Simulation summary

K2BaCr2O8 (potassium barium chromium oxide) (R-3m) / r²SCAN / bulk modulus K: 43 GPa
C10H6N2S3 (P2_1) / r2SCAN+rVV10 / average QTAIM charge of C: 0.12 e / average QTAIM charge of H: 0.10 e / average QTAIM charge of N: -1.33 e / average QTAIM charge of S: 0.28 e
CoRu2B2 (cobalt ruthenium boride) (P4/mbm) / r²SCAN / electric field gradient (EFG) V_zz at cobalt nuclei: -1.38 ×10²¹ V/m² / EFG asymmetry (Co): 0.00 / unsigned quadrupole coupling constant (QCC) of Co: 14.0 MHz / Co NQR frequency ν_NQR (highest line): 3.00 MHz / electric field gradient (EFG) V_zz at ruthenium nuclei: -3.76 ×10²¹ V/m² / EFG asymmetry (Ru): 0.28
intermetallic Ba3Pd4Ga4 (I-43m) / r²SCAN / number of 4p electrons per gallium atom in filled states: 2.4 / Ga 4p-band center vs. E_F (occupied states): -2.18 eV